- K2MgWO2(PO4)2 [P41212]: r2SCAN E_above_hull 0.0 meV/atom, E_coh 5.48 eV per atom, theoretical density 3.71 g/cm3, SOC-corrected formation energy -2.570 eV per atom
- Ca2Ag2In [P4/mbm]: r2SCAN average Bader volume of Ca 14.8 Å3, average Bader volume of Ag 30.3 Å3, average Bader volume of In 35.4 Å3
- BaC2O4·H2O [C2/m]: r2SCAN single-crystal elastic constant C46 -2.7 GPa
- Tl2Y2Te3S [P3m1]: r2SCAN shifted to the HSE06 gap with spin–orbit coupling refractive index in the long-wavelength limit 2.93, ion-clamped dielectric constant 8.61, RI at 589 nm 3.39, zero-frequency electronic birefringence Δn(0) 0.137, 589 nm birefringence 0.155, direct absorption onset at α = 1 μm⁻¹ 2.44 eV
- C18H24N6NiS4 [C2]: r2SCAN+rVV10 electron effective mass m_n* (density of states) 12 m_0, effective density of states in the conduction band at room temperature 9.8e+20 cm^-3, energy of the next conduction band above the lowest one 0.35 eV, effective hole mass for density of states calculations 14 m_0, effective density of states for holes at room temperature 1.4e+21 cm^-3, energy separation between the two highest valence bands 0.25 eV
- CsIn5S8 [C2/m]: GW (G0W0 from r2SCAN) theoretical bandgap energy 2.51 eV
- LBO (LiB3O5): r2SCAN shifted to the HSE06 gap direct absorption onset at α = 1 μm⁻¹ 8.69 eV, theoretical absorption edge offset above E_g 0.34 eV, direct absorption onset at α = 10 μm⁻¹ 8.96 eV, optical absorption coefficient for vertical transitions at a wavelength of 589 nm 0.00 per μm, limiting efficiency of a 0.5-micrometre-thick solar cell based on the direct absorption spectrum 0.0 %
- WMo2NiB3 [Cmcm]: r2SCAN bare conduction-electron plasma energy E_p 3.96 eV, minimum unscreened plasma energy over polarizations 3.60 eV, fraction of incident sunlight absorbed by an opaque specimen 41 %, VLT (10 nm film) 17 %, spectral width of the hyperbolic regime 0.00 eV, average interband ε₂ between 800 and 2500 nm 46
- NH4V3O7 [P-1]: r2SCAN+U+rVV10 effective electron mass at 5° to the b* axis 4.2 m_0, electron effective mass along a 5.9 m_0
- ZrCl [P-3m1]: r2SCAN+rVV10 magnitude of the Cl quadrupole coupling constant 3.19 MHz, highest Cl NQR frequency 1.59 MHz
- Y3Rh4Ge4 [Immm]: r2SCAN ε_2^inter(3 eV) 9.1, ε_2^inter(5 eV) 7.7
- YTi2Co3 [P4/mmm]: r2SCAN avg. Bader charge (Y) 1.38 e, avg. Bader charge (Ti) 1.32 e, avg. Bader charge (Co) -1.34 e
- CoGa2Se4 [P-3m1]: r2SCAN+rVV10 real relative permittivity (n² − k²) at 633 nm 9.6, ε_2 at 633 nm 3.1
- AuGeTeO6 [C2/c]: r2SCAN single-crystal elastic constant C44 31.4 GPa, single-crystal elastic constant C55 25.6 GPa, single-crystal elastic constant C66 61.7 GPa, single-crystal elastic constant C15 -0.5 GPa, single-crystal elastic constant C25 -9.9 GPa, single-crystal elastic constant C35 3.2 GPa
- ZrW3Fe8 [P3m1]: r2SCAN G 103 GPa, Young's modulus 261 GPa, Poisson's ratio σ 0.27, theoretical density 11.3 g/cm3, bulk modulus 186 GPa, universal anisotropy 0.06
- CoNiP [Pnma]: r2SCAN ε_2^inter(0.5 eV) 33, ε_2^inter(0.75 eV) 32, ε_2^inter(1 eV) 35, ε_2^inter(1.25 eV) 34, ε_2^inter(1.5 eV) 30, ε_2^inter(2 eV) 22